Computed values

[r²SCAN molecular dynamics] bare Ge(100), with buckled dimers (p(2×2)), one impact of a neutral 50 eV Ar atom, incident along the normal, aimed at a point 0.1 Å from the highest Ge atom, on a line that passes 0.10 Å from Ge at the top and 1.87 Å from Ge 1.6 Å below the top, slab at 0 K (remark: one trajectory, not a mean): closest-approach distance r_min of the projectile to any germanium atom = 1.31 Å, peak recoil kinetic energy of any single Ge atom in the slab = 42.53 eV